DFT results

r²SCAN run on AgAl7Ba2 in P-4m2 finished: states at the Fermi level per eV per atom of its element (Ba 5d) = 0.42, states at the Fermi level per eV per atom of its element (Ag 4d) = 0.077, states at the Fermi level per eV per atom of its element (Al 3p) = 0.31
r²SCAN+rVV10 run on Sc3HfBi4 in Cmmm finished: reflectance (450 nm) = 45 %, reflectance (550 nm) = 47 %, reflectance (633 nm) = 46 %, reflectance (650 nm) = 45 %
r²SCAN run on CNZr4 in Imma finished: states at the Fermi level = 0.41 per eV per atom
r²SCAN run on AgGaO4Zn2 in I-42m finished: mean Bader basin volume (Ag) = 18.8 Å³, mean Bader basin volume (Zn) = 10.6 Å³, mean Bader basin volume (Ga) = 8.7 Å³, mean Bader basin volume (O) = 13.0 Å³